[HSE12s] Ba₄BiI₅(100) surface (Immm, No. 71), 10.3 Å thin film: electron affinity (EA) = 2.19 eV